Calculated properties

## Co3GeS2Sn (R-3m)
HSEsol results
magnetic moment per atom: 0.14 μB per atom

## Fe2PdPt (P4/mmm), -2% biaxial strain in the (100) plane
GGA-PBEsol results
magnetic moment per atom: 1.62 μB per atom

## NbO6Pb2Ti (P4/mmm)
LAK results
magnetic moment per atom: 0.06 μB per atom

## Co3Bi2Te2 (C2/m)
WC results
magnetic moment per atom: 0.18 μB per atom